First-principles data

Ru<sub>4</sub>Pt<sub>5</sub>Rh (P4/mmm) by HISS (remark: doubtful) => density of states within about 0.2 eV of the Fermi level 0.978 states/eV per atom
PdEr₂BaO₅ (Immm, orthorhombic) by PBEsol+SOC => density of states within about 0.2 eV of the Fermi level 1.267 states/eV per atom, largest spin moment on one atom 2.531 μB, largest orbital moment on one atom, in size 4.034 μB
ZnCdSe<sub>2</sub> (Amm2) by OFR2 => density of states within about 0.2 eV of the Fermi level 0.120 states/eV per atom
Pt<sub>2</sub>CoTi<sub>3</sub>Si<sub>3</sub> (P3m1), +2% biaxial strain parallel to (0001) by r²SCAN => density of states within about 0.2 eV of the Fermi level 0.576 states/eV per atom, energy relative to the unstrained cell 8.412 meV/atom, mean in-plane stress, positive in tension 4.243 GPa
Y3GeC (Pm-3m), on the lattice of Y3SnC by WC => density of states within about 0.2 eV of the Fermi level 0.469 states/eV per atom
MgCoSn (P4/nmm), on the lattice of MgCoGe by r²SCAN => density of states within about 0.2 eV of the Fermi level 0.384 states/eV per atom, elastic constant C11 267.6 GPa, elastic constant C12 139.1 GPa, elastic constant C13 95.42 GPa, elastic constant C33 266.4 GPa, elastic constant C44 -0.15 GPa
Ti5Al2C3 (R-3m), +2% biaxial strain in the (11-20) plane by HSE06 => density of states within about 0.2 eV of the Fermi level 0.238 states/eV per atom
Cr<sub>2</sub>Ti<sub>2</sub>HfN<sub>5</sub> (R3m), +2.4% biaxial strain in (0001), no Poisson relaxation by HSE06 => density of states within about 0.2 eV of the Fermi level 0.166 states/eV per atom, spin polarisation near the Fermi level -15.56 %, largest spin moment on one atom 2.639 μB, energy relative to the unstrained cell 22.98 meV/atom, mean in-plane stress, positive in tension 14.93 GPa
Ir<sub>4</sub>MnSc (F-43m) by rMS-RPBEl (remark: not the ground state) => density of states within about 0.2 eV of the Fermi level 0.910 states/eV per atom, spin polarisation near the Fermi level -0.39 %, largest spin moment on one atom 4.213 μB
MgAuSb (F-43m), +1% biaxial strain in the (001) plane by TM => density of states within about 0.2 eV of the Fermi level 0.173 states/eV per atom, mean Fermi velocity 6.537 10⁵ m/s, energy relative to the unstrained cell 0.924 meV/atom, mean in-plane stress, positive in tension 0.725 GPa
CuPd<sub>2</sub>Hf (P4/mmm) by mBEEF => density of states within about 0.2 eV of the Fermi level 0.808 states/eV per atom, mean Fermi velocity 2.825 10⁵ m/s
RhHf (P4/mmm) by TM => density of states within about 0.2 eV of the Fermi level 0.968 states/eV per atom, mean Fermi velocity 4.963 10⁵ m/s
Ru<sub>3</sub>V<sub>5</sub> (P4/mmm), +1.5% biaxial strain parallel to (001) by HSE06 => density of states within about 0.2 eV of the Fermi level 0.704 states/eV per atom, energy relative to the unstrained cell 9.825 meV/atom, mean in-plane stress, positive in tension 7.987 GPa
CuMn<sub>2</sub>C (R-3m) by AM05 => density of states within about 0.2 eV of the Fermi level 0.606 states/eV per atom, mean Fermi velocity 2.803 10⁵ m/s, spin polarisation near the Fermi level -10.83 %, largest spin moment on one atom 2.429 μB
Hf<sub>2</sub>Si (dihafnium silicide) (I4/mcm) by r²SCAN => density of states within about 0.2 eV of the Fermi level 0.363 states/eV per atom
Lu<sub>3</sub>O (P6<sub>3</sub>/mcm) by r²SCAN => density of states within about 0.2 eV of the Fermi level 0.843 states/eV per atom